When Mg6Se2STe3 in P-62m is calculated with HSE06+D3(BJ) (remark: doubtful: it includes the strain energy of another functional's geometry), the E_mix (ref. Mg₂STe and Mg₂SeTe, both P-6m2) is -0.305 meV per atom. We ran DFT (PBEsol) on PdAuSn₂(11-20) surface in P-3m1, trigonal (4.2 Å thick film) and found that its surface energy per unit area is 0.84 J/m2. We ran DFT (PBEsol) on MnFeGaBi(100) surface in Pmn2₁, orthorhombic (4.1 Å thick film) and found that its workfunction is 4.31 eV. We ran HSE06 hybrid DFT on a Pb_In center in InGaSe₂ in P-6m2, hexagonal (x_Pb = 12.5%) (remark: doubtful) and found that its total magnetization of the cell is 0.500 Bohr magnetons and its highest spin moment of any atom is 0.094 Bohr magnetons. When hexagonal molybdenum phosphide(11-20) surface (6.4 Å thick film) is calculated with DFT-LDA (remark: doubtful: it includes the strain energy of another functional's geometry), the surface energy per unit area is 2.75 J/m2. We ran HSE06@PBE on a neutral V_Te center (site 3 of 3) in Mg₂Zn₄S₃Te₃ in P3m1, trigonal (36-atom supercell) and found that its computed largest energy gap near the Fermi level is 1.393 eV and its computed HOMO-LUMO gap is 1.393 eV. We ran HSE06 hybrid DFT on a neutral V_S center in a sheet of molybdenum(IV) sulfide (-2.4% in-plane biaxial strain, 36-atom supercell) (remark: doubtful) and found that its conduction band minimum below the vacuum level is 4.52 eV. When the (001) surface of PdNi in Pmmn (5.4 Å film) is calculated with DFT (PBE), the N(E) within ~0.2 eV of EF is 1.813 states/eV per atom, the spin polarisation in the vicinity of the Fermi level is -83.69 % and the highest spin moment of any atom is 0.896 Bohr magnetons. When a neutral V_Bi center in rhombohedral BFO (30-atom supercell) is calculated with DFT-LDA, the total magnetization of the cell is 1 Bohr magnetons and the highest spin moment of any atom is 3.834 Bohr magnetons. We ran DFT (PBE) on In₃GaTe₄ in I422, tetragonal and found that its atomic volume is 32.0 A^3/atom. We ran DFT (PBE) on baddeleyite-type hafnium dioxide(010) surface (7.7 Å thick film) (remark: doubtful: it includes the strain energy of another functional's geometry) and found that its surface energy per unit area is 2.66 J/m2. When the (11-20) surface of CuGaSTe in R3m (7.9 Å film) is calculated with DFT (PBEsol), the average nearest-neighbor distance is 2.325 Å, the slab thickness d between the centres of the outermost atoms is 6.586 Å and the smallest interatomic separation is 2.206 Å. We ran DFT (PBEsol) on an In_Ge center (site 4 of 7) in Ge₇Si₅ in Cm, monoclinic (1 of 21 replaced) and found that its computed HOMO-LUMO gap is 0.000 eV. When a 2D sheet of zirconium nitride chloride in R-3m, rhombohedral (thickness of 2 layers) is calculated with r2SCAN meta-GGA, the valence band maximum below the vacuum level is 6.87 eV. We ran vdW-DF-cx on KCaCO₃F(11-20) surface in P-6m2, hexagonal (5.2 Å thick film) and found that its conduction band minimum below the vacuum level is 1.23 eV. When Ga₄Al₂PN₅ in C2, monoclinic is calculated with DFT (PBEsol), the electron band mass is 0.18 m₀.